DFT results

amorphous indium gallium zinc oxide with an atomic ratio of In:Ga:Zn = 3:1:2, In atom (bonded to 5 O; 3.89 Å from the defect) at an O vacancy (charge 0; the missing O was bonded to 1 In, 2 Ga and 1 Zn; nearest metals In at 1.7 Å, Ga at 2.0 Å, Zn at 2.1 Å, Ga at 2.2 Å and In at 3.7 Å)
functional: LAK on r²SCAN geometries
remark: such values missed their lab check, which had only other elements; a learned potential made the glass; it may ionize in a larger cell
nuclear quadrupole interaction constant C_Q(¹¹⁵In): 92 MHz

amorphous In-Ga-Zn oxide (In:Ga:Zn = 4:1:1), In atom (bonded to 5 O; to 6 O without the defect; 2.82 Å from the defect) at interstitial H (charge +1; as a hydroxyl; nearest metals In at 2.6 Å, Zn at 2.6 Å, In at 2.7 Å, In at 2.8 Å and Ga at 3.2 Å)
functional: LAK on r²SCAN geometries
remark: such values missed their lab check, which had only other elements; a learned potential made the glass
nuclear quadrupole interaction constant C_Q(¹¹⁵In): 221 MHz

a-InZnO (In:Zn = 1:1), In atom (bonded to 5 O; to 6 O without the defect; 2.61 Å from the defect) at an O vacancy (charge 0; the missing O was bonded to 2 In and 3 Zn; nearest metals Zn at 1.7 Å, In at 2.0 Å, Zn at 2.2 Å, Zn at 2.6 Å and In at 2.6 Å)
functional: r2SCAN
remark: such values missed their lab check, which had only other elements; a learned potential made the glass
nuclear quadrupole interaction constant C_Q(¹¹⁵In): 147 MHz
EFG asymmetry parameter η: 0.39

low-density amorphous InGaZnO4 (4.75 g/cm³), In atom (bonded to 5 O at 1.97 to 2.47 Å), defect-free, quenched sample 1
functional: HSE06 on r²SCAN geometries
remark: such values missed their lab check, which had only other elements; a learned potential made the glass
nuclear quadrupole interaction constant C_Q(¹¹⁵In): -404 MHz

amorphous indium gallium zinc oxide with an atomic ratio of In:Ga:Zn = 3:1:1, In atom (bonded to 7 O; to 6 O without the defect; 3.52 Å from the defect) at interstitial H (charge -1; as H on metal; nearest metals Zn at 1.6 Å, Zn at 1.7 Å, In at 2.6 Å, In at 2.7 Å and In at 3.5 Å)
functional: r2SCAN
remark: such values missed their lab check, which had only other elements; a learned potential made the glass; usually not the lowest form at this charge; includes a lasting rearrangement of the glass
nuclear quadrupole interaction constant C_Q(¹¹⁵In): -207 MHz
EFG asymmetry parameter η: 0.65

amorphous indium gallium zinc oxide with an atomic ratio of In:Ga:Zn = 1:1:2, In atom (bonded to 5 O; to 6 O without the defect; 2.48 Å from the defect) at an O vacancy holding two H (charge 0; as two H on metals; the missing O was bonded to 3 In and 1 Zn; nearest metals In at 2.1 Å, Zn at 2.3 Å, In at 2.5 Å, In at 2.6 Å and Zn at 3.4 Å)
functional: LAK on r²SCAN geometries
remark: such values missed their lab check, which had only other elements; a learned potential made the glass; includes a lasting rearrangement of the glass
nuclear quadrupole interaction constant C_Q(¹¹⁵In): 197 MHz

amorphous In-Zn oxide (In:Zn = 2:1), In atom (bonded to 5 O; to 6 O without the defect; 3.35 Å from the defect) at interstitial H (charge -1; as a hydroxyl; nearest metals In at 2.5 Å, In at 2.8 Å, In at 2.8 Å, In at 3.1 Å and In at 3.4 Å)
functional: r2SCAN
remark: such values missed their lab check, which had only other elements; a learned potential made the glass; metals trap two of the electrons, and in HSE06 such forms are almost never as stable as charge +1; includes a lasting rearrangement of the glass
nuclear quadrupole interaction constant C_Q(¹¹⁵In): 227 MHz
EFG asymmetry parameter η: 0.07

amorphous indium gallium zinc oxide with an atomic ratio of In:Ga:Zn = 2:2:1, In atom (bonded to 5 O; 3.69 Å from the defect) at interstitial H (charge +1; as a hydroxyl; nearest metals Ga at 2.3 Å, Zn at 2.6 Å, Ga at 2.9 Å, In at 3.1 Å and Ga at 3.2 Å)
functional: r2SCAN
remark: such values missed their lab check, which had only other elements; a learned potential made the glass; includes a lasting rearrangement of the glass
nuclear quadrupole interaction constant C_Q(¹¹⁵In): 251 MHz
EFG asymmetry parameter η: 0.69

amorphous indium gallium zinc oxide with an atomic ratio of In:Ga:Zn = 4:2:3, In atom (with a share of the trapped electrons; neighbours O at 2.04, 2.13, 2.21 and 2.25 Å; nearest metal In at 2.81 Å; 2.24 Å from the defect) at an O vacancy (charge 0; the missing O was bonded to 4 In; nearest metals In at 2.2 Å, In at 2.2 Å, In at 2.4 Å, In at 2.4 Å and In at 3.1 Å)
functional: r2SCAN
remark: such values missed their lab check, which had only other elements; a learned potential made the glass
nuclear quadrupole interaction constant C_Q(¹¹⁵In): -141 MHz
EFG asymmetry parameter η: 0.74

amorphous indium gallium zinc oxide with an atomic ratio of In:Ga:Zn = 10:1:1, In atom (bonded to 5 O; 3.60 Å from the defect) at interstitial H (charge -1; as H on metal; nearest metals In at 1.9 Å, In at 2.3 Å, In at 2.9 Å, Ga at 3.1 Å and Ga at 3.4 Å)
functional: LAK on r²SCAN geometries
remark: such values missed their lab check, which had only other elements; a learned potential made the glass; usually not the lowest form at this charge
nuclear quadrupole interaction constant C_Q(¹¹⁵In): 244 MHz

a-InGaO (In:Ga = 3:1), In atom (bonded to 6 O at 2.11 to 2.21 Å), defect-free, quenched sample 2
functional: r2SCAN
remark: such values missed their lab check, which had only other elements; a learned potential made the glass
nuclear quadrupole interaction constant C_Q(¹¹⁵In): 74 MHz
EFG asymmetry parameter η: 0.45

amorphous In2O3, In atom (bonded to 5 O at 2.09 to 2.41 Å), defect-free, quenched sample 2
functional: r2SCAN
remark: such values missed their lab check, which had only other elements; a learned potential made the glass; the sign means little, as η is near 1
nuclear quadrupole interaction constant C_Q(¹¹⁵In): 158 MHz
EFG asymmetry parameter η: 0.92